First-principles data

According to PBEsol, the ScNiGe(010) surface in Pnma (8.1 Å thick) has a surface energy of 1.86 J/m2.
According to mBEEF, CrSb3Se6S2 in C2/m (remark: doubtful: it includes the strain energy of another functional's geometry) has an energy of mixing from CrSb3S8 and CrSb3Se8 in the R-3m structure of 1.050 meV/atom.
At the PBEsol level, RhNiCu6 in P4/mmm shows a density of states within about 0.4 eV of the Fermi level of 0.801 states/eV per atom.
At the HSE06 level, the Cu2HgSiS3Se(010) surface in Cm (15.5 Å thick) shows an ionization energy of 6.30 eV.
According to r2SCAN+SOC, the (110) surface of Rh4PtGa5 in P4/mmm (4.1 Å film) has a work function of 4.82 eV.
According to MACE-MPA-0 (machine-learned potential), the point defect Au_Zn in Hf2PdZnGe2 in Pmc21 (on 1 of 4 sublattice sites) has a substitution energy of -0.21 eV.
According to SevenNet-l3i5 (machine-learned potential), CaPtPdGa5 in Imm2 has a shear modulus (Hill average) of 12.04 GPa, a Young's modulus (Hill average) of 34.17 GPa, a Poisson's ratio (Hill average) of 0.419, a longitudinal speed of sound in a polycrystal of 3.345 km/s, a transverse speed of sound in a polycrystal of 1.250 km/s and an elastic Debye temperature of 159.4 K.
According to HSE06, Ba2TiO4 in P21/c has a calculated widest gap near the Fermi level of 5.745 eV and a calculated gap between filled and empty levels of 5.745 eV.
According to PBEsol+DMFT, a two-dimensional structure of NiV2Se6 in C2/m (1-layer) has a largest lasting moment of a d shell in the paramagnet of 0.118 μB, a largest instantaneous moment of a d shell of 1.809 μB and a mass enhancement of the quasiparticles of 1.208.
At the PET-OMat-S (machine-learned potential) level, the (100) surface of CdHg4Se4Te in I-4m2 (8.8 Å film) shows a surface energy of 0.13 J/m2.
At the r2SCAN level, the TiTa2NbMo4(11-20) surface in R-3m (6.8 Å thick) shows a mean distance to the nearest neighbour of 2.734 Å, a distance between the film's outermost nuclei of 4.517 Å and a shortest distance between two atoms of 2.702 Å.
At the PET-OMat-S+D3(BJ) (machine-learned potential) level, P substituting for Se (site 1 of 2) in epsilon-InSe in P-6m2 (1 in 16) shows a substitution energy of 1.47 eV.
At the r2SCAN level, the MgNi4Ga3(10-10) surface in R-3m (3.6 Å thick) shows a work function of 3.96 eV.
According to BLYP, a neutral Nb vacancy (site 2 of 2) in TaNbP2 in C2 (36-atom cell, from the pure elements) (remark: doubtful: it includes the strain energy of another functional's geometry) has a formation energy of 3.30 eV.
According to r2SCAN+rVV10, the (001) surface of monoclinic GeO2 in P21/c (4.4 Å film) has an electron affinity of 5.06 eV.
According to MS-B86bl, La2Ni4AlP3 in P-4m2 has a density of states within about 0.4 eV of the Fermi level of 0.548 states/eV per atom.
According to HSEsol, Sc5BiSe4 in Immm has a density of states within about 0.2 eV of the Fermi level of 0.462 states/eV per atom.
At the r2SCAN level, the Rh5AgIn4(101) surface in P4/mmm (6.2 Å thick) shows a surface energy of 1.90 J/m2.
According to AM05, a two-dimensional structure of ordered Cd0.5Hg0.5Te has an ionization energy of 5.28 eV.
At the r2SCAN level, the (101) surface of LaCr2P2 in I4/mmm (10.7 Å film) shows a density of states within about 0.2 eV of the Fermi level of 0.604 states/eV per atom, a spin polarisation near the Fermi level of -12.07 % and a largest spin moment on one atom of 3.462 μB.
According to AM05, the point defect Sn_Ge in α-germanium(II) telluride (on 1 of 27 sublattice sites) (remark: doubtful: it includes the strain energy of another functional's geometry) has a substitution energy of -0.26 eV.
At the r2SCAN level, the (110) surface of Pd2AgSn in Fm-3m (4.5 Å film) shows a work function of 4.48 eV.
According to PBEsol, Sn4Si9C in Cm has a bulk modulus of 73 GPa.
According to LDA, the point defect Bi_Ge in Ag2CdGeS4 in Pmn21 (on 1 of 4 sublattice sites) has a net spin moment of the cell of 0.911 μB and a largest spin moment on one atom of 0.093 μB.
According to optB88-vdW, Co3Ni in Pmmn has a density of states within about 0.2 eV of the Fermi level of 0.725 states/eV per atom, a spin polarisation near the Fermi level of -56.15 % and a largest spin moment on one atom of 1.593 μB.
According to PBEsol, a (110) surface slab of FrTlCl3 (≈8 Å thick, Cl → Br substitution at the outermost Cl sites) has an ionization energy of 6.35 eV.
According to r2SCAN, ScHfZr6 in Amm2 has a lattice constant a of 5.114 Å, a lattice constant b of 6.504 Å, a lattice constant c of 11.24 Å, a density of 6.845 g/cm³, a mean distance to the nearest neighbour of 3.166 Å and a mean distance from Zr to its 12 nearest neighbours of 3.210 Å.
At the HSE06 level, ordered In0.5Al0.5As in P3m1 shows a lattice constant a of 4.151 Å, a lattice constant c of 6.839 Å, a density of 4.745 g/cm³, a mean distance to the nearest neighbour of 2.505 Å and a shortest distance between two atoms of 2.457 Å.
According to PBEsol, Ga4Al2PBi4Sb in P1 has a formation energy of 0.01 eV/atom.
At the PBEsol level, RhCu4Al5 in P4/m shows a formation energy of -0.40 eV/atom.
According to r2SCAN, the neutral point defect H_i in Sr4SnO6 in R-3c (44-site supercell) has a largest shift of a host atom of 0.259 Å.
According to PBEsol, Co5Pd3 in I4/mmm has a formation energy of 0.10 eV/atom.